Calculated properties

r²SCAN gives AlBiO$_3$ [Pmc2$_1$] a bulk modulus of 86 GPa. r²SCAN predicts that GaCo$_3$Ta$_3$Sb$_2$ [Imm2] has a bulk modulus of 185 GPa. r²SCAN predicts that Ca3Sc2Ge3O12 [Ia-3d] has a density of 4.21 g/cm³, an energy above competing phases of -67 meV/atom and a cohesive energy of 5.94 eV/atom. r²SCAN gives Zr$_3$O$_3$N$_2$ [Cm] a bulk modulus of 188 GPa. r²SCAN predicts that Sr2PtGeO6 [R-3] has a volume of 11.8 Å³/atom. r²SCAN gives the (001) surface of Ti3Pd2AuBN2 [P2/m] a surface energy of 1.22 J/m2. LDA against the same mixture relaxed again predicts that YCa$_5$Ge$_3$ [Imm2] (compare: mixture) has an energy in LDA above the mixture of its competing phases of 75 meV per atom. HSE06 gives TiFe$_2$O$_4$ [Fd$\bar{3}$m] a theoretical band gap of 2.80 eV. Experiment gives TiFe2O4 (Fd-3m) a band gap of 2.12 eV. r²SCAN+rVV10 predicts that NaBa$_4$C$_{12}$H$_8$ [P3m1] has a density of 3.60 g/cm³, a cohesive energy of 5.15 eV/atom and a states at Fermi level of 0.086 per eV per atom. r²SCAN+rVV10 predicts that MgZnGe2AsP3 [P1] has a static permittivity that screens a point charge of 11.9. r²SCAN+rVV10 gives InTlTe [P$\bar{3}$m1] a density of 7.64 g/cm³, an energy above competing phases of 40 meV/atom, a cohesive energy of 2.79 eV/atom and a states at Fermi level of 0.22 per eV per atom. r²SCAN+rVV10 gives the (102) face of NbCu$_2$AgTe$_4$ [P$\bar{4}$2m] a surface energy of 0.65 J/m2.